Computed values

compound  system  functional  remark  solute–vacancy binding energy for an adjacent Ir vacancy (positive = attraction) [eV]  E$_{m}$ into a neighbouring V_Ir [eV]
Ir-site Ag in amorphous Ir$_{45}$Ta$_{55}$  averaged over the different sites  DFT-r2SCAN  not checked against measurements; a learned potential made the glass; only 2 sites gave a value; sites were chosen for an easy hop of the host's atom  0.01  0.71